DFT results

Cd3Zn2SeTe4 (Imm2), (010) surface, 6.6 Å film / HISS / calculated VBM–CBM gap 2.28 eV
Li6AsPS2Se6 (#8) / vdW-DF-cx / calculated VBM–CBM gap 1.65 eV
PdAuNiSn2 (P3m1) / HISS / calculated VBM–CBM gap 0.00 eV
SrCO3 (strontium carbonate) (#40), (1 1 0) face, 5.4 Å thick film / LDA / calculated VBM–CBM gap 3.93 eV
Zn2PdBa(1 1 0) surface (#63), 11.8 Å thick film / PBEsol / calculated VBM–CBM gap 0.00 eV
Ga3ZnCa (#119) / PBEsol / calculated VBM–CBM gap 0.00 eV
Ru2IrSi3 (P4/mmm), (101) surface, 8.4 Å film / HSE06 / calculated VBM–CBM gap 0.00 eV
Mg3Sc4Ru (P4/mmm), (110) surface, 11.4 Å film / PBEsol / calculated VBM–CBM gap 0.00 eV